First-principles data

Ag-In-Sn compound Ag₅InSn in P4/mmm, #123, Sb-on-Sn substitution, 1 out of 4 by r2SCAN => lattice constant a 4.173 Å, lattice constant c 8.130 Å, mean distance from the doped site to its 8 nearest neighbours 2.883 Å, change in volume per atom 0.261 %
Ru₃Co₅Si₈ (ruthenium cobalt silicide) in R3, #146, Pt-on-Co substitution (next to 7 Si), 1 out of 10 by PBEsol (remark: doubtful: the average over energy may be far from the value at the Fermi level itself, and can even change the other way) => density of states within about 0.4 eV of the Fermi level 0.565 states/eV per atom
ScAlGe in P4/nmm, Ta substituting for Sc, 1 in 8 by HSE06 => density of states within about 0.4 eV of the Fermi level 0.351 states/eV per atom
Ca₃Ga₂Ge₄ (calcium gallium germanide) in C2/m, #12, (010) surface plane, 6.1 Å thick layer by PBEsol (remark: doubtful: the cells may differ in a second way, such as a distortion that only some of them made, so their differences needn't come from the stated change) => work function 3.84 eV